The 197Au Mössbauer spectrum of Y4AuAsTe2 [P2/m] was studied in r²SCAN+rVV10, where its quadrupole splitting (Au) equals -2.37 mm/s, its field gradient Vzz (Au) equals -20.4 ×10²¹ V/m² and its field gradient's asymmetry (Au) equals 0.76.
Within r²SCAN+rVV10, 197Au Mössbauer spectroscopy of Ag2AuBr6 [P21/c] is found to have a quadrupole splitting (Au) of -0.59 mm/s, a field gradient Vzz (Au) of -5.36 ×10²¹ V/m² and a field gradient's asymmetry (Au) of 0.47.
Within r²SCAN+rVV10, 197Au Mössbauer spectroscopy of AuCl3 [P21/c] is found to have a quadrupole splitting (Au) of -0.77 mm/s, a field gradient Vzz (Au) of -6.40 ×10²¹ V/m² and a field gradient's asymmetry (Au) of 0.90.
197Au Mössbauer spectroscopy of CuAgAuZn2 [Cmcm] was studied in r²SCAN, where its quadrupole splitting (Au) equals -0.58 mm/s, its field gradient Vzz (Au) equals -4.96 ×10²¹ V/m² and its field gradient's asymmetry (Au) equals 0.79.
Within r²SCAN+rVV10, the 193Ir Mössbauer spectrum of CaIrSn [P4/nmm] is found to have a quadrupole splitting (Ir) of 0.35 mm/s, a field gradient Vzz (Ir) of 2.28 ×10²¹ V/m² and a field gradient's asymmetry (Ir) of 0.00.
Within r²SCAN, 197Au Mössbauer spectroscopy of BaAuIn2Sn [Imm2] is found to have a quadrupole splitting (Au) of 0.51 mm/s, a field gradient Vzz (Au) of 4.23 ×10²¹ V/m² and a field gradient's asymmetry (Au) of 0.95.
Within r²SCAN, 193Ir Mössbauer spectroscopy of YNiIrGe2 [I-4m2] is found to have a quadrupole splitting (Ir) of -1.56 mm/s, a field gradient Vzz (Ir) of -10.1 ×10²¹ V/m² and a field gradient's asymmetry (Ir) of 0.00.
Within r²SCAN, the 197Au Mössbauer spectrum of ZrRhAu [I4mm] is found to have a quadrupole splitting (Au) of -2.52 mm/s, a field gradient Vzz (Au) of -23.8 ×10²¹ V/m² and a field gradient's asymmetry (Au) of 0.00.